Simulation summary

| Compound | Space group | System | Functional | Remark | Result |
|---|---|---|---|---|---|
| BaAuIn3 | I4mm | - | PBEsol | - | electronic density of states near the Fermi level (within about 0.4 eV) 0.419 states/eV per atom |
| Hf2Zr2WC5 | R3m | Mo(Hf) (site 2 of 2), 1 out of 6 | PBEsol | doubtful: the cells may differ in a second way, such as a distortion that only some of them made, so their differences needn't come from the stated change | electronic density of states near the Fermi level (within about 0.4 eV) 0.274 states/eV per atom |
| MgTa3Fe8 | P3m1 | neutral V(Ta) (next to 12 Fe, 3 Mg and 1 Ta), 36-atom supercell | r2SCAN+rVV10 | - | electronic density of states near the Fermi level (within about 0.4 eV) 0.775 states/eV per atom; spin polarisation of the electronic states near the Fermi level -6.00 %; net spin magnetization integrated over the cell 47.58 μ_B; maximum local spin moment 2.578 μ_B |
| MnFeRh4Al2 | P4/mmm | neutral Rh vacancy, 32-atom cell | TM | - | electronic density of states near the Fermi level (within about 0.4 eV) 0.384 states/eV per atom; spin polarisation of the electronic states near the Fermi level 43.40 %; net spin magnetization integrated over the cell 33.1 μ_B; maximum local spin moment 3.635 μ_B |
| Ti7VSi8 | Pmmm | Ta substituting for Ti (site 5 of 5), 1 in 14 | PBEsol | - | electronic density of states near the Fermi level (within about 0.4 eV) 0.639 states/eV per atom |
| MgY3N | Pm-3m | neutral Y(i), 40-atom supercell | optB88-vdW | - | electronic density of states near the Fermi level (within about 0.4 eV) 0.762 states/eV per atom |
| Al2VO5 | Cmcm | - | r2SCAN-L | - | electronic density of states near the Fermi level (within about 0.4 eV) 0.219 states/eV per atom; spin polarisation of the electronic states near the Fermi level 99.03 %; maximum local spin moment 0.975 μ_B |
| V2Ru3Ir3 | P-6m2 | - | PBEsol | - | electronic density of states near the Fermi level (within about 0.4 eV) 1.047 states/eV per atom |